Calculated properties

1T-vanadium disulfide (P-3m1)
functional: optB86b-vdW
magnetization M: 0.2 μ_B/atom